Calculated properties

Q: What does transition-state theory on HSE06-D3(BJ)//r²SCAN+rVV10 give for the reaction RuO4 → RuO4* (in which the surface's Si-N bond parts) at a full inhibitor layer of octylphosphonic acid (bound by OctPO3H2 + NH2* → PC8H18O3* + NH3; 4.3 per nm²), less one molecule per cell, on amorphous Si3N4 with 4.3 NH2 and 4.3 NH per 100 Å² of surface (1.16 nm² surface unit cell, gas-phase pressure of 10 Pa) (remark: not checked against measurements; a structure isn't fully relaxed; from a constrained structure, not a true saddle; its edge-sharing tetrahedra may be unusually reactive; its electronic state is in doubt; one patch of a glass that a learned potential made; other bonds change too; the final products' energy is unknown; the reference layer relaxed to a lower form; the slab has a lower form; with estimated vibrations)?
A: The log10(net TOF / s⁻¹) at 150 °C, without competing reactions is -58.8, the log10(net TOF / s⁻¹) at 250 °C, without competing reactions is -47.4 and the log10(net TOF / s⁻¹) at 350 °C, without competing reactions is -39.6.

Task: estimate the transition-state theory on HSE06-D3(BJ)//r²SCAN+rVV10 result for the reaction O-[C3H9Si]* + Ru(acac)2(CO)2 → O-Ru(acac)(CO)2* + [C3H9Si]acac (Ru(acac)2(CO)2 = bis(acetylacetonato)dicarbonylruthenium) at a full inhibitor layer of (dimethylamino)trimethylsilane (bound by SiMe3(NMe2) + H* → SiC3H9* + C2H7N; 2.8 per nm²) on amorphous SiO2 with 4.1 OH/nm² (1.45 nm² surface unit cell, gas-phase pressure of 10 Pa) (remark: not checked against measurements; from a constrained structure, not a true saddle; one patch of a glass that a learned potential made; the final products' energy is unknown; the slab has a lower form; with estimated vibrations).
Answer: log10(net TOF / s⁻¹) at 150 °C, without competing reactions -42.9, log10(net TOF / s⁻¹) at 250 °C, without competing reactions -35.5 and log10(net TOF / s⁻¹) at 350 °C, without competing reactions -30.4

Task: estimate the transition-state theory on rev-vdW-DF2//r²SCAN+rVV10 result for the reaction SiH4 → SiH3* + H* (opening one of the surface's Si-Ge bonds) on Si0.5Ge0.5(100)(2×1) at 1 ML Cl coverage (one Cl on each dimer atom) (1.22 nm² surface unit cell, gas-phase pressure of 10 Pa) (remark: this method missed its lab check on sticking probabilities; one random arrangement of the alloy; the product can fall back, so it assumes a further step that takes 1 s; with estimated vibrations).
Answer: log10(net TOF / s⁻¹) at 150 °C, without competing reactions -19.3, log10(net TOF / s⁻¹) at 250 °C, without competing reactions -16.6, log10(net TOF / s⁻¹) at 350 °C, without competing reactions -15.9 and log10(net TOF / s⁻¹) at 450 °C, without competing reactions -15.3

Task: estimate the transition-state theory on rev-vdW-DF2//r²SCAN+rVV10 result for the reaction EtSH → C2H5S* + H* (by C-H scission; EtSH = ethanethiol) on clean Ru(0001) (1.01 nm² surface unit cell, gas-phase pressure of 10 Pa) (remark: this method missed its lab check on sticking probabilities; a lower path may exist; assumes that the H is carried off; with estimated vibrations).
Answer: log10(net TOF / s⁻¹) at 150 °C, without competing reactions 4.5, log10(net TOF / s⁻¹) at 250 °C, without competing reactions 4.5, log10(net TOF / s⁻¹) at 350 °C, without competing reactions 4.4 and log10(net TOF / s⁻¹) at 450 °C, without competing reactions 4.4

Q: What does transition-state theory on rev-vdW-DF2//r²SCAN+rVV10 give for the reaction HfCp(NMe2)3 → C11H22HfN3* + H* (by C-H scission; HfCp(NMe2)3 = (cyclopentadienyl)tris(dimethylamido)hafnium) at a full inhibitor layer of butylamine (bound by BuNH2 → C4H10N* + ½ H2; 6.1 per nm²) on bare W(110) (1.48 nm² cell, gas at 10 Pa) (remark: not checked against measurements; from a constrained structure, not a true saddle; the final products' energy is unknown; the inhibitors move aside, over an unknown barrier; with estimated vibrations)?
A: The log10(net TOF / s⁻¹) at 150 °C, without competing reactions is -98.4, the log10(net TOF / s⁻¹) at 250 °C, without competing reactions is -81.0 and the log10(net TOF / s⁻¹) at 350 °C, without competing reactions is -69.1.

Task: estimate the transition-state theory on r²SCAN+rVV10 result for the reaction O-H* + WF6 → O-WF5* + HF at a full inhibitor layer of acetic acid (bound by AcOH + OH* → C2H3O2* + H2O; 5.4 per nm²), less one molecule per cell, on amorphous Al2O3 with 7.2 OH/nm² (1.11 nm² surface unit cell, gas-phase pressure of 10 Pa) (remark: not checked against measurements; one patch of a glass that a learned potential made; the reference layer relaxed to a lower form; the slab has a lower form; with estimated vibrations).
Answer: log10(net TOF / s⁻¹) at 250 °C, without competing reactions -11.7, log10(net TOF / s⁻¹) at 400 °C, without competing reactions -9.3 and log10(net TOF / s⁻¹) at 550 °C, without competing reactions -7.7

Task: estimate the transition-state theory on rev-vdW-DF2//r²SCAN+rVV10 result for the reaction O-H* + Hf(NEtMe)4 → O-Hf(NEtMe)3* + HNEtMe (Hf(NEtMe)4 = tetrakis(ethylmethylamido)hafnium) on wurtzite-type CoO(0001) surface with a bridging OH coverage of 5.7 nm⁻² (model of the native oxide of Co) (1.40 nm² surface unit cell, gas-phase pressure of 10 Pa) (remark: this method missed its lab check on sticking probabilities; includes a rearrangement of the surface; this method nearly closes the oxide's gap).
Answer: log10(net TOF / s⁻¹) at 150 °C, without competing reactions 4.1, log10(net TOF / s⁻¹) at 250 °C, without competing reactions 4.1, log10(net TOF / s⁻¹) at 350 °C, without competing reactions 4.0 and log10(net TOF / s⁻¹) at 450 °C, without competing reactions 3.9

Task: estimate the transition-state theory on HSE06-D3(BJ)//r²SCAN+rVV10 result for the reaction [C2H5O]* + Ru(tmm)(CO)3 → [C2H5O]Ru(tmm)(CO)2* + CO (Ru(tmm)(CO)3 = tricarbonyl(trimethylenemethane)ruthenium) at a full inhibitor layer of ethanol (bound by EtOH + OH* → C2H5O* + H2O; 5.6 per nm²) on Cu2O(100) slab with 5.6 bridge-bonded OH per nm² (native Cu oxide model) (1.43 nm² surface unit cell, gas-phase pressure of 10 Pa) (remark: not checked against measurements; from a constrained structure, not a true saddle; the final products' energy is unknown; with estimated vibrations).
Answer: log10(net TOF / s⁻¹) at 150 °C, without competing reactions -49.4, log10(net TOF / s⁻¹) at 250 °C, without competing reactions -40.1 and log10(net TOF / s⁻¹) at 350 °C, without competing reactions -33.8